Calculated properties

We ran r²SCAN+rVV10 on a neutral native Ba interstitial (Ba$_{\mathrm{i}}$) in BaHAt (P4/nmm, no. 129) (24-atom supercell, referenced to the pure elements) (remark: doubtful: it includes the strain energy of another functional's geometry) and found that its formation enthalpy is 4.2 eV.